Formula	Case	Functional	Remark	Result
amorphous Ga-Zn oxide (Ga:Zn = 5:1)	Ga atom (bonded to 4 O at 1.84 to 1.88 Å), defect-free, quenched sample 5	HSE06 on r2SCAN geometries	such values missed their lab check; a learned potential made the glass	quadrupole coupling C_Q of ⁷¹Ga -11.8 MHz
amorphous In-Ga oxide (In:Ga = 1:2)	Ga atom (bonded to 4 O at 1.83 to 1.88 Å), defect-free, quenched sample 4	r²SCAN	such values missed their lab check; a learned potential made the glass; the sign means little, as η is near 1	quadrupole coupling C_Q of ⁷¹Ga 11.9 MHz; field-gradient asymmetry η 0.95